With r²SCAN, we obtain for the (100) surface of Ag3Zn4Al4 in P-1 (14.1 Å film) an electron work function of 4.40 eV.